Computed values

crystal & functional & remark & result \\
\hline
surface reaction CHCNC_ads → CHC_ads + CN_ads over Ru(10-15) & optB88-vdW//rev-vdW-DF2 & the same calculation in rev-vdW-DF2 missed its lab check & E$_{TS}$ − E$_{IS}$, with the adsorbed reactant as initial state 0.57 eV \\
the reaction CNC(CH3)(O)NC* → CH3C(O)NC* + CN* on Rh(111) & RPBE//rev-vdW-DF2 & - & E$_{TS}$ − E$_{IS}$, with the adsorbed reactant as initial state 0.03 eV \\
the reaction cyclo[CCCH2CH2CCCH2CH]* → CCH2CH2CCCH2CHC* on Ir(111) & r²SCAN+rVV10//rev-vdW-DF2 & the same calculation in rev-vdW-DF2 missed its lab check & E$_{TS}$ − E$_{IS}$, with the adsorbed reactant as initial state 1.01 eV \\
H-elimination step cyclo[C(CHC)CHCHCHCHCH]* → cyclo[C(CC)CHCHCHCHCH]* + H* on an Mo(111) slab & rev-vdW-DF2 & this method missed its lab check & E$_{TS}$ − E$_{IS}$, with the adsorbed reactant as initial state 0.95 eV \\
cyclo[CCHCHCHCH]* ⟶ cyclo[CCCHCHCH]* + H* on Al$_3$Ta(110) with Al termination & RPBE//rev-vdW-DF2 & - & E$_{TS}$ − E$_{IS}$, with the adsorbed reactant as initial state 1.43 eV \\
splitting of SiHN(CH$_3$)$_2$* into N(CH$_3$)$_2$* and SiH* on the tetragonal MoSi$_2$(112) surface with silicon as the outermost layer & r²SCAN+rVV10//rev-vdW-DF2 & the same calculation in rev-vdW-DF2 missed its lab check; the surface itself rearranges & E$_{TS}$ − E$_{IS}$, with the adsorbed reactant as initial state 0.10 eV \\
splitting of surface-bound Si$_2$Cl$_6$ into 2 surface-bound SiCl$_3$ fragments on silicon-terminated TaSi$_2$(10-12) & rev-vdW-DF2 & this method missed its lab check; a lower path, on which other bonds change too, may exist; DFT didn't follow the whole path & E$_{TS}$ − E$_{IS}$, with the adsorbed reactant as initial state 0.61 eV; E$_a$,app (from the gas-phase reactant) 0.09 eV \\
surface decomposition of SiClCH3* to SiCH3* + Cl* on the Si termination of TiSi2(111) in the C54 phase & optB88-vdW//rev-vdW-DF2 & the same calculation in rev-vdW-DF2 missed its lab check & E$_{TS}$ − E$_{IS}$, with the adsorbed reactant as initial state 0.47 eV \\